Computed values

Crystal & Space group & Case & Functional & Remark & Activation energy of diffusion at a fixed vacancy concentration [eV] \\
\hline
ScAl & Pm-3m & Ag migration by the vacancy mechanism, on Sc's site, paired with a vacancy of Sc & optB86b-vdW on r2SCAN geometries & the same calculation in r2SCAN missed its lab check; the whole cell distorts, so it may depend on the cell's size; an upper bound & 1.45 \\